{"compound": "Ta4AuSiC2", "space_group": "P-6m2", "system": "(11-20) surface, 4.8 Å film", "method": "r²SCAN+D3(BJ)", "E_surf [J/m²]": 2.88}
{"compound": "monoclinic barium gallium oxide (Ba4Ga2O)", "space_group": "P2_1/m", "system": "neutral vacant gallium site (7-fold site), 28-atom cell, from the pure elements", "method": "r2SCAN meta-GGA", "ΔE_f [eV]": 1.40}
{"compound": "trigonal intermetallic PtAu2", "space_group": "P-3m1", "method": "PET-OMAD-S (machine-learned potential)", "formation energy per atom [eV atom⁻¹]": 0.02}
{"compound": "trigonal RbFeS2O8", "space_group": "P-3", "system": "neutral vacant oxygen site (2-fold site), 36-atom cell", "method": "r²SCAN+rVV10", "remark": "not the ground state", "total magnetization of the cell [μ_B]": 15, "highest spin magnetic moment among all atomic sites [μ_B]": 4.076}
{"compound": "trigonal As2Se3", "space_group": "P-3m1", "system": "ultrathin sheet, 1 layer", "method": "r²SCAN+D3(BJ)", "cleaving energy [J/m²]": 0.34}
{"compound": "tetragonal strontium palladium silicide (SrPd4Si2)", "space_group": "P4_2/mnm", "system": "(001) surface plane, 9.4 Å film", "method": "PET-OMAD-S (machine-learned potential)", "E_surf [J/m²]": 1.46}
{"compound": "tetragonal intermetallic Nb3WMo4", "space_group": "P4/mmm", "system": "neutral vacant niobium site (site 1 of 2), 32-atom cell", "method": "r²SCAN+SOC", "DOS within ~0.4 eV of E_F [states/eV per atom]": 0.663}
{"compound": "orthorhombic TiTaNi2Al2Si2", "space_group": "Pmm2", "method": "optB86b-vdW", "formation energy per atom [eV atom⁻¹]": -0.33}
{"compound": "orthorhombic cesium telluride (Cs2Te3)", "space_group": "Cmc2_1", "system": "(110) surface plane, 13.7 Å film", "method": "HSE06@PBE", "electron affinity (EA) [eV]": 2.97}
{"compound": "orthorhombic intermetallic LaRhAgGa2", "space_group": "Cmme", "system": "substitutional copper impurity at the silver site, 1 in 6", "method": "r2SCAN meta-GGA", "substitution energy E_sub [eV]": -0.35}
{"compound": "L21 MnCo2Si", "system": "substitutional niobium impurity at the silicon site, 1 in 8", "method": "HSE06 hybrid DFT", "DOS within ~0.4 eV of E_F [states/eV per atom]": 0.328, "spin polarization around the Fermi energy [%]": 4.87, "total magnetization of the cell [μ_B]": 41.26, "highest spin magnetic moment among all atomic sites [μ_B]": 3.549}
{"compound": "CaF2", "space_group": "Pnma", "system": "Sr substituting for Ca, 1 in 8", "method": "HSE06 hybrid DFT", "calculated widest DOS gap near the Fermi level E_F [eV]": 9.685, "calculated electronic gap between occupied and empty levels [eV]": 9.685, "lab value": "undoped CaF2 (Fm-3m): band gap = 12.0 eV (approximate value)"}